Calculated properties

We ran r2SCAN on the (301) surface of CrAu4 (I4/m) and found that its work function φ is 4.69 eV.

When the (011) V3GaC surface (Cmcm, #63) is calculated with r2SCAN, the work function φ is 4.21 eV.